compound; system; method; remark; relaxation volume at charge -2, Fermi level at the top of the valence band [Å^3]; relaxation volume in charge state -2 with the Fermi level at the conduction band minimum [Å^3]
m-HfO2; complex formed by a tungsten-on-hafnium substitution and a barium-on-hafnium substitution, lowest formation energy configuration for each q; HSE06; not checked against measurements; 18.9; 18.8